| formula | functional | remark | adsorption energy relative to the free atom (negative = bound) [eV] |
|---|---|---|---|
| isolated Au adatom on Cu(110) | DFT (PBEsol) | the same calculation in r2SCAN+rVV10 missed its lab check on metal adatoms | -3.921 |
| isolated Pt adatom on single-layer hexagonal BN | r²SCAN+rVV10 | this method missed its lab check on metal adatoms | -1.706 |
| a single Co adatom on Ag(110) | RPBE | the same calculation in r2SCAN+rVV10 missed its lab check on metal adatoms; the adatom is metastable, as it's lower once it enters or rearranges the surface | -2.447 |
| individual N atom on an uncovered GaAs(110) substrate | DFT (PBEsol) | not checked against measurements; the adatom is metastable, as it's lower once it enters or rearranges the surface | -3.308 |
| individual Sb atom on an uncovered NiAl(110) substrate | r²SCAN+rVV10 | not checked against measurements | -3.722 |
| a single B adatom on Ru(10-10) | RPBE | not checked against measurements; the program warned about an electronic state; the slab's magnetism may be an artefact | -6.145 |
| isolated Ir adatom on single-layer WSe2 | HSE06+D3(BJ)//r²SCAN+rVV10 | the same calculation in r2SCAN+rVV10 missed its lab check on metal adatoms | -2.549 |
| individual Hf atom on an uncovered MgO(100) substrate | r²SCAN+rVV10 | this method missed its lab check on metal adatoms | -2.151 |
| isolated Mg adatom on single-layer MoTe2 | r²SCAN+rVV10 | this method missed its lab check on metal adatoms | -0.347 |
| a single Zn adatom on bare wurtzite ZnO(10-10) | DFT (PBEsol) | the same calculation in r2SCAN+rVV10 missed its lab check on metal adatoms | -0.906 |
| one Al adatom on the Ta(110) surface biaxially compressed by 1.5% | DFT (PBEsol) | the same calculation in r2SCAN+rVV10 missed its lab check on metal adatoms | -3.918 |
| isolated Ti adatom on Al(110) | r²SCAN+rVV10 | this method missed its lab check on metal adatoms; the adatom is metastable, as it's lower once it enters or rearranges the surface | -4.088 |
| isolated Rh adatom on Zr(0001) | RPBE | the same calculation in r2SCAN+rVV10 missed its lab check on metal adatoms; the adatom is metastable, as it's lower once it enters or rearranges the surface; the program warned about an electronic state; the slab's magnetism may be an artefact | -6.152 |
| one Al adatom on the Pt(111) surface biaxially compressed by 3% | DFT (PBEsol) | the same calculation in r2SCAN+rVV10 missed its lab check on metal adatoms; probably depends on the cell's size | -5.078 |
| isolated Sb atom adsorbed on the basal plane of single-layer 1T-PtSe2 | rev-vdW-DF2 | not checked against measurements | -1.346 |
| isolated Zn adatom on Re(0001) | DFT (PBEsol) | the same calculation in r2SCAN+rVV10 missed its lab check on metal adatoms | -1.890 |
| isolated Ge adatom on Pd(111) | DFT (PBEsol) | not checked against measurements | -5.775 |
| individual Fe atom on an uncovered TaC(100) substrate | rev-vdW-DF2 | the same calculation in r2SCAN+rVV10 missed its lab check on metal adatoms | -3.268 |
| isolated Y adatom on Fe(100) | RPBE | the same calculation in r2SCAN+rVV10 missed its lab check on metal adatoms | -3.897 |
| one Fe adatom on H/Si(100)-(2×1) with H–Si–Si–H dimers | HSE06+D3(BJ)//r²SCAN+rVV10 | the same calculation in r2SCAN+rVV10 missed its lab check on metal adatoms; the adatom is metastable, as it's lower once it enters or rearranges the surface; it lies within the top layers, so is no ordinary adatom | -1.476 |
| one Ir atom adsorbed on the Au(111) slab with an applied equibiaxial tensile strain of 1.5% | DFT (PBEsol) | the same calculation in r2SCAN+rVV10 missed its lab check on metal adatoms; functionals disagree on its spin | -4.486 |
| isolated Ni adatom on Hf(0001) | r²SCAN+rVV10 | this method missed its lab check on metal adatoms; the program warned about an electronic state; the slab's magnetism may be an artefact | -4.856 |
| one Pt adatom on the Ti(0001) surface biaxially compressed by 1.5% | RPBE | the same calculation in r2SCAN+rVV10 missed its lab check on metal adatoms | -6.577 |
| isolated In adatom on clean β-Si3N4(0001) | DFT (PBEsol) | the same calculation in r2SCAN+rVV10 missed its lab check on metal adatoms; the adatom is metastable, as it's lower once it enters or rearranges the surface; the surface is metastable, as it has a lower form | -2.966 |